DFT results

crystal & space group & case & functional & remark & result \\
\hline
NiSi$_2$ & Fm$\bar{3}$m & Ni–Si vacancy pair & RPBE & the same calculation in r2SCAN missed its lab check on diffusion in compounds; which defect holds an off-stoichiometry is unsure & E$_a$ of diffusion including the defect formation energy, stoichiometric compound at 300 °C 2.68 eV \\
a-InGaZnO$_4$ at a low density of 4.75 g/cm³ & - & hydroxyl's O at interstitial H (charge +1) & r²SCAN with a full core hole & such values missed their lab check; a learned potential made the glass; some sites include a lasting rearrangement of the glass & average oxygen K-edge X-ray absorption threshold of 16 sites, taken where the cross section reaches 0.25 Mb with 1 eV broadening and calibration against the measured peak of ZnO 533.21 eV; lowest site-resolved O K-edge NEXAFS onset (16 sites, threshold of 0.25 Mb, spectra broadened by 1 eV and calibrated to the experimental peak of ZnO) 532.27 eV; upper end of the range of oxygen K-edge onsets across 16 sites (defined at 0.25 Mb, 1 eV spectral broadening, energy axis calibrated with the measured ZnO peak) 534.02 eV; standard deviation (1σ) of the O K-edge absorption onset over 16 sites 0.43 eV; onset energy E$_{onset}$ of the O K absorption edge at 0.25 Mb (average of the 3 sites with a first coordination shell of 2 In, 1 eV broadening, calibrated against the measured ZnO peak) 532.72 eV; O K-edge absorption onset averaged over the 3 sites bonded to 2 In and 1 Zn (0.25 Mb threshold, 1 eV broadening, calibrated to the measured ZnO peak) 533.14 eV \\
Zr-substituted SnO$_2$ (P42/mnm, Sn-site dopant fraction x = 4.17%, N_Zr = 1.1×10²¹ cm⁻³) & - & neutral dopants in a periodic supercell, undoped r2SCAN lattice parameters, without SOC & TASK on r²SCAN geometries & not checked against measurements & average energy of the resonant Zr d level in the conduction band (VBM = 0) 5.95 eV; lower edge of the Zr d level in the conduction band relative to the VBM 5.18 eV; high-energy edge of the zirconium d level in the conduction band, measured from the top of the valence band 6.42 eV; Zr d-level filling in the conduction band 0.0 %; weight on the Zr site of the Zr d level in the CB 60 % \\
Ir & Fm$\bar{3}$m & substrate-free layer, 0.22 nm thick, parallel to the (111) plane, 1 monolayer, 300 K, transport along [10$\bar{1}$] & r²SCAN & not checked against measurements; the relaxation wasn't fully converged; magnetic here, unlike the bulk, perhaps spuriously & width-normalized ballistic conductance 8.84 G₀/nm; G$_{ballistic}$/A 3.08 ×10¹⁵ S/m²; ratio of ballistic conductance per cross-sectional area to that of the bulk 1.53; conductivity relative to bulk at the same constant relaxation time 1.62; percentage of ballistic conductance carried by majority-spin electrons 30 % \\
RhSi & Pnma & (010) surface orientation, [100] transport direction, no grain boundaries, purely diffuse surface scattering & r²SCAN + a Boltzmann size-effect model & not checked against measurements; its bulk resistivity comes from a calculation that missed its lab check & resistivity at 295 K for a film thickness of 5 nm 450 micro-ohm cm; resistivity at 295 K for a film thickness of 10 nm 346 micro-ohm cm; resistivity at 295 K for a film thickness of 20 nm 294 micro-ohm cm \\
ZnSe & F$\bar{4}$3m & non-dissociated screw dislocation, Burgers vector 1/2⟨110⟩, line along ⟨110⟩, core structure: shuffle set, in the middle of a six-membered ring, dipole array with cores 20 Å apart & r²SCAN & not checked against measurements & minimum bond angle in the dislocation core 90 deg; widest bond angle at the dislocation core 132 deg; lowest Voronoi volume change per atom with respect to the bulk, dislocation core -2.4 %; upper limit of the per-atom Voronoi volume change with respect to the perfect crystal, core region 1.2 % \\
amorphous In-Ga-Zn oxide (In:Ga:Zn = 1:3:6) & - & O atom (neighbours Ga at 1.83 Å (which has 4 O), Zn at 1.99 Å (4 O), Zn at 2.08 Å (5 O), Ga at 2.21 Å (5 O)), defect-free, quenched sample 2, 1 eV broadening, energy scale calibrated to ZnO's measured peak & LAK with a full core hole on r²SCAN geometries & such values missed their lab check; a learned potential made the glass & rising-edge energy at 0.25 Mb in the O K-edge absorption spectrum 532.48 eV; centroid energy of the O K-edge absorption spectrum between 528 and 548 eV 538.47 eV; photon energy of the 1st of 3 absorption maxima at the oxygen K edge 534.8 eV; absorption peak position E$_{peak}$ at the O K edge (peak 2 of 3) 541.0 eV; O K-edge absorption peak energy (3rd of 3 peaks) 543.8 eV \\
surface dissociation step CH$_3$CCCCH$_3$* + * → CH$_3$CCCCH$_2$* + H* on Al/Rh-terminated RhAl(110) & - & - & optB88-vdW//rev-vdW-DF2 & not checked against measurements & reaction energy E$_{rxn}$, non-interacting separate adsorbates 0.05 eV \\